| Crystal | Symmetry | System | Method | Remark | Result |
|---|---|---|---|---|---|
| AuSn3 | Im-3 | - | DFT-r2SCAN | - | volume per atom 27.9 A^3/atom |
| O₂Si₉Y | P-3m1 | - | DFT-r2SCAN | - | formation energy -0.97 eV per atom |
| Be₁₁S₁₂Zn₂ | C2 | temperature: 300 | Boltzmann equation in the hybrid HSE06 | - | average κ_L at room temperature (HSE06, BTE) 24.81 W m⁻¹ K⁻¹; HSE06-BTE phonon thermal conductivity at room temperature, minimised over all directions 4.60 W m⁻¹ K⁻¹; κ_L anisotropy (max/min) at room temperature from the HSE06 phonon BTE 7.63; mean ratio of phonon linewidth to phonon frequency at room temperature from the Boltzmann equation with HSE06 force constants 0.58 %; relative coherence contribution to the lattice thermal conductivity at room temperature (BTE, HSE06) 2.45 % |
| HgCd3Sb3As2P3 | P21 | - | perturbation theory (r2SCAN) | - | ion-clamped dielectric constant passed to AMSET 11.4 |
| Cs₂NaO₈Rb₃Ta₂ | R3 | (14-50) surface | DFT-r2SCAN | perhaps lowered by a distortion | γ_surf 0.27 J m-2 |
| ordered Sn₀.₁₂₅Ge₀.₅Si₀.₃₇₅ | I-42m | - | DFT-r2SCAN | - | bulk modulus B 75 GPa |
| C₂LuMo | P6₃/mmc | - | DFT-r2SCAN | - | ω_log (r2SCAN) 26.7 meV; r2SCAN London penetration depth λ_L in the clean limit 66 nm; clean-limit coherence length (r2SCAN) 10 nm; superconducting gap variation over the Fermi surface (r2SCAN) 32 %; twice the first moment of the Eliashberg function α²F(ω) in r2SCAN 1807 meV²; thermodynamic critical field H_c at 0 K 347 mT |
| OSi₃Y | P-3m1 | temperature: 300 | DFT-r2SCAN | - | κ_L (avg., isotopically pure, 300 K, r2SCAN-BTE) 17.76 W m⁻¹ K⁻¹; r2SCAN BTE 4ph share of heat-carrying phonon scattering at room temperature 5.0 %; phonon MFP at 50% of cumulative κ_L at room temperature from the Boltzmann transport equation with r2SCAN 39.6 nm |